Simulation summary

At the a collision-limit estimate on r²SCAN-D4//PBE0-D3(BJ) level, the gas-phase reaction GeI4 → GeI3 + I (remark: not checked against measurements) shows a log10(k∞,max/s⁻¹) at 200 °C of -4.6, a log10(k∞,max/s⁻¹) at 300 °C of -0.7 and a log10(k∞,max/s⁻¹) at 400 °C of 2.1.
According to a collision-limit estimate on ωB97M(2)//PBE0-D3(BJ), the gas-phase reaction BCl2(acac) → BCl(acac) + Cl (acac: acetylacetonato) (remark: not checked against measurements) has a log10(k∞,max/s⁻¹) at 200 °C of -19.5, a log10(k∞,max/s⁻¹) at 300 °C of -13.1 and a log10(k∞,max/s⁻¹) at 400 °C of -8.6.
At the a collision-limit estimate on r²SCAN-D4//PBE0-D3(BJ) level, the gas-phase reaction Mg(thd)2 → Mg(thd) + thd (thd: 2,2,6,6-tetramethyl-3,5-heptanedionato) (remark: not checked against measurements) shows a log10(k∞,max/s⁻¹) at 200 °C of -35.4, a log10(k∞,max/s⁻¹) at 300 °C of -25.3 and a log10(k∞,max/s⁻¹) at 400 °C of -18.2.
At the a collision-limit estimate on CCSD(T)//PBE0-D3(BJ) level, the gas-phase reaction Si(iPr)(OMe)3 → Si(OMe)3 + iPr (remark: not checked against measurements) shows a log10(k∞,max/s⁻¹) at 200 °C of -21.3, a log10(k∞,max/s⁻¹) at 300 °C of -14.1 and a log10(k∞,max/s⁻¹) at 400 °C of -9.0.
At the a collision-limit estimate on CCSD(T)//PBE0-D3(BJ) level, the gas-phase reaction SnCl3(OtBu) → SnCl2(OtBu) + Cl (remark: not checked against measurements) shows a log10(k∞,max/s⁻¹) at 200 °C of -21.6, a log10(k∞,max/s⁻¹) at 300 °C of -14.8 and a log10(k∞,max/s⁻¹) at 400 °C of -10.1.
According to a collision-limit estimate on CCSD(T)//PBE0-D3(BJ), the gas-phase reaction BiH2(SMe) → BiH2 + SMe (remark: not checked against measurements) has a log10(k∞,max/s⁻¹) at 200 °C of -4.9, a log10(k∞,max/s⁻¹) at 300 °C of -1.0 and a log10(k∞,max/s⁻¹) at 400 °C of 1.8.
At the a collision-limit estimate on PBE0-D3(BJ) level, the gas-phase reaction GaMe2(hfac) → GaMe2 + hfac (hfac: hexafluoroacetylacetonato) (remark: not checked against measurements) shows a log10(k∞,max/s⁻¹) at 200 °C of -30.6, a log10(k∞,max/s⁻¹) at 300 °C of -21.6 and a log10(k∞,max/s⁻¹) at 400 °C of -15.3.
At the a collision-limit estimate on ωB97M(2)//PBE0-D3(BJ) level, the gas-phase reaction BaEt2 → BaEt + Et (remark: not checked against measurements) shows a log10(k∞,max/s⁻¹) at 200 °C of -0.1, a log10(k∞,max/s⁻¹) at 300 °C of 3.3 and a log10(k∞,max/s⁻¹) at 400 °C of 5.7.
At the a collision-limit estimate on ωB97M(2)//PBE0-D3(BJ) level, the gas-phase reaction NbF4(NH2) → NbF4 + NH2 (remark: not checked against measurements) shows a log10(k∞,max/s⁻¹) at 200 °C of -19.9, a log10(k∞,max/s⁻¹) at 300 °C of -13.2 and a log10(k∞,max/s⁻¹) at 400 °C of -8.5.
At the a collision-limit estimate on PBE0-D3(BJ) level, the gas-phase reaction Zn(CF3)Cl → Zn(CF3) + Cl (remark: not checked against measurements) shows a log10(k∞,max/s⁻¹) at 200 °C of -30.5, a log10(k∞,max/s⁻¹) at 300 °C of -22.2 and a log10(k∞,max/s⁻¹) at 400 °C of -16.3.
According to a collision-limit estimate on r²SCAN-D4//PBE0-D3(BJ), the gas-phase reaction MoF5(OMe) → MoF5 + OMe (remark: not checked against measurements) has a log10(k∞,max/s⁻¹) at 200 °C of -12.4, a log10(k∞,max/s⁻¹) at 300 °C of -6.9 and a log10(k∞,max/s⁻¹) at 400 °C of -3.0.
At the a collision-limit estimate on ωB97M-V//PBE0-D3(BJ) level, the gas-phase reaction Hf(NMe2)(OMe)3 → Hf(NMe2)(OMe)2 + OMe (remark: not checked against measurements) shows a log10(k∞,max/s⁻¹) at 200 °C of -34.8, a log10(k∞,max/s⁻¹) at 300 °C of -25.4 and a log10(k∞,max/s⁻¹) at 400 °C of -18.8.